* Ta<sub>3</sub>La<sub>2</sub>Si<sub>4</sub> [P2<sub>1</sub>/c]: r²SCAN ΔE<sub>f</sub> -0.63 eV per atom
* Ti<sub>2</sub>MnTl<sub>2</sub>Se<sub>6</sub> [C2/m]: r2SCAN+rVV10 calculated band-gap energy 0.24 eV
* Ti<sub>6</sub>GeN [R-3m]: r²SCAN average atomic basin volume of titanium from Bader analysis 14.2 Å^3, average atomic basin volume of germanium from Bader analysis 24.4 Å^3, average atomic basin volume of nitrogen from Bader analysis 12.0 Å^3
* Y2RhIrAl4 [Amm2]: r²SCAN partial DOS of Y 4d states at E<sub>F</sub> per eV and Y atom 0.82, partial DOS of Rh 4d states at E<sub>F</sub> per eV and Rh atom 0.36, partial DOS of Ir 5d states at E<sub>F</sub> per eV and Ir atom 0.39, partial DOS of Al 3p states at E<sub>F</sub> per eV and Al atom 0.49
* Ba2Pt2GaSn3 [Cm]: r²SCAN ρλ figure of merit along the worst transport axis 33.8 ×10⁻¹⁶ Ω m²
* Fe2Pd3Ag [P4/mmm]: r²SCAN avg. Im ε<sub>inter</sub> for λ from 800 to 2500 nm 25
* Ag<sub>2</sub>UO<sub>10</sub>P<sub>2</sub> [C2/m]: r²SCAN net magnetic moment μ 0.00 μ_B/atom
* In<sub>6</sub>IrSr [P4/mmm]: r²SCAN occupation n_5d per Ir atom 8.2, centroid of the occupied Ir 5d PDOS (E<sub>F</sub> = 0) -2.30 eV, occupation n_5s per In atom 1.1, centroid of the occupied In 5s PDOS (E<sub>F</sub> = 0) -5.81 eV, occupation n_5p per In atom 2.1, centroid of the occupied In 5p PDOS (E<sub>F</sub> = 0) -3.11 eV